an O vacancy with added H near the interface of amorphous Al2O3 on monolayer WSe2, 1.7 Å into the amorphous Al2O3 from interface 1 by r2SCAN+rVV10 (remark: one site in one model; shallow levels aren't counted) => energetically favoured defect charge q throughout the energy gap of single-layer WSe2 1 e